First-principles data

ωB97X-D3(BJ) gives the transition state of the gas-phase ligand metathesis of HfF4 with SiH2I2 yielding HfF3I and SiH2FI (S = 0 pathway) a distance between the Hf and F atoms of the bond being broken of 2.17 Å, a MBO(Hf–F) for the breaking bond of 0.36, a distance between the Si and I atoms of the bond being broken of 2.75 Å, a MBO(Si–I) for the breaking bond of 0.61, a Hf-I distance (forming bond) of 2.81 Å and a MBO(Hf···I) for the bond being formed of 0.68.
ωB97X-D3(BJ) predicts that the gas-phase conversion of Hf(OH)F3 to Hf(OH)2F2 via protonolysis by H2O with release of HF has a length of the first reactant's hafnium–fluorine bond undergoing reaction of 1.91 Å, a Mayer bond order of the first reactant's reacting hafnium–fluorine bond of 0.96, a Hirshfeld charge of Hf in the first reactant of 1.01 e, a d(H–O) of the reacting bond in the second reactant of 0.96 Å and a BO_Mayer(H–O) of the reacting bond in reactant 2 of 1.00.